Simulation summary

Pd₂Si in P6̄2m, biaxial ε_∥ = +2%, (101̄0) plane | rev-vdW-DF2 | DOS within ~0.2 eV of E_F: 0.223 states/eV per atom
C₇H₈O₂Te in P1̄, P = 2 GPa | HISS+SOC | calculated direct band gap: 2.792 eV
Lu₄SiGeS₂ in Cmmm | PET-MAD-S 1.6 (machine-learned potential) | formation enthalpy: -1.56 eV per atom
HSbS₂ in C2/m | rev-vdW-DF2 | calculated band gap E_g: 1.12 eV
URh₂Si₂ in Fmmm | r2SCAN | net magnetic moment μ: 0.00 μB/atom
Zr₃TiO₈ in I4̄2m, +1.6% (001) biaxial strain, out-of-plane dimension fixed | HLE17 | electron effective mass: 3.24 mₑ
Ca₂PtRhSi₂ in P2₁/m, biaxial ε_∥ = -1.5%, (001) plane | PET-OMat-S (machine-learned potential) | E_strained − E_unstrained: 3.415 meV/atom | average in-plane stress (σ_xx + σ_yy)/2 (tensile > 0): -1.893 GPa
Na₃Ca₃Sb₂Bi in P6̄2m, cell parameters taken from Na₃Sr₃Sb₂Bi | HSE06 | calculated band gap E_g: 0.87 eV
C₁₈H₁₆S₂ in P2₁/c, P = 3 GPa | HSEsol | calculated band gap E_g: 3.15 eV
BaPdBi₂ in Cmcm | HISS | calculated band gap E_g: 0.00 eV
C₆HCl₂N₃O₆ in C2 | r²SCAN+D3(BJ) | formation enthalpy: -0.10 eV per atom
V₄ZnC₂As in P6̄m2, uniaxially strained by +1.5% along [112̄0], zero transverse strain | PBEsol | DOS within ~0.2 eV of E_F: 0.540 states/eV per atom | E_strained − E_unstrained: 2.793 meV/atom | uniaxial tensile stress (negative in compression): 4.985 GPa